Calculated properties

tetragonal MgBeZn<sub>2</sub>O<sub>4</sub> (#121), neutral beryllium antisite on the zinc site, 40-atom supercell, referenced to the pure elements by DFT (r2SCAN) => formation energy -2.14 eV
tetragonal HfNb<sub>2</sub>CN<sub>2</sub>(1 1 0) slab (#107), film thickness 6.7 Å by hybrid DFT (HSE06) => calculated band gap E<sub>g</sub> 0.00 eV